## hydroxylated monoclinic HfO2 (001) facet with 7.6 μ-OH groups per nm², surface Hf atom (bonded to 6 O, and to O of the adsorbate; 1.1 Å below the adsorbate-free surface's top heavy atom) beside reacted HCOOH (split into CHO2 (on Hf) and H (on O)), coverage 0.95 per nm²
r2SCAN on r2SCAN+rVV10 geometries results
remark: other products may be lower
ground-state Bader charge of Hf: 2.68 e
net Bader charge of the core-ionized hafnium atom, core-hole charge included: 2.83 e